According to r2SCAN meta-GGA, orthorhombic Pt3GaGe5 (Pmn21, orthorhombic) has a volume of 17.7 Å³/atom.
At the r2SCAN meta-GGA level, LaFe3Pt2 (P6/mmm) shows a magnetic moment of 0.00 μB/atom.
At the r2SCAN meta-GGA level, monoclinic Na8Th3ZrTe12 (C2, monoclinic) shows a density of 5.28 g/cm³, an energy above competing phases of 4 meV/atom and a cohesive energy of 3.79 eV/atom.
At the r2SCAN meta-GGA level, cubic NiSn2 (Fm-3m, cubic) shows a volume of 20.1 Å³/atom.
At the the study of doping limits (r2SCAN+rVV10, against HSE06's band edges) level, LiSbO2 (C2/c) shows a p-type doping limit above the valence-band top of 0.67 eV, a n-type doping limit below the conduction-band bottom of 0.82 eV and a lower doping limit of 0.67 eV.
According to r2SCAN meta-GGA, rhombohedral La3Ni4 (R-3, rhombohedral) has a formation energy of -0.21 eV/atom.
At the G0W0 from r2SCAN (with r2SCAN's spin-orbit coupling added) level, orthorhombic Ba2CdTe3 (Pnma, orthorhombic) shows a calculated least direct gap by G0W0 with spin-orbit coupling of 2.46 eV and a calculated excess of the least direct gap over the band gap by G0W0 with spin-orbit coupling of 0.00 eV.
At the r2SCAN+rVV10 level, triclinic RhBi2 (P-1, triclinic) shows a mean energy of a set of vacancies of 1.44 eV.
At the r2SCAN+rVV10 level, a (001)-oriented tetragonal ThPS surface (P4/nmm, tetragonal) shows a work function of 3.80 eV.
At the the study of doping limits (r2SCAN, against HSE06's band edges) level, orthorhombic Zn3Sn2O7 (Cmc21, orthorhombic) shows a n-type doping limit below the conduction-band bottom of -0.81 eV, a p-type doping limit above the valence-band top of 1.90 eV and a lower doping limit of -0.81 eV.
According to r2SCAN meta-GGA, monoclinic CaCdHf2O6 (P21/m, monoclinic) has a density of 8.00 g/cm³, an energy above competing phases of 6 meV/atom and a cohesive energy of 6.50 eV/atom.
According to r2SCAN+rVV10, a (10-2)-oriented monoclinic AlTaMoO6 surface (P21/c, monoclinic) has a surface energy of 1.91 J/m2.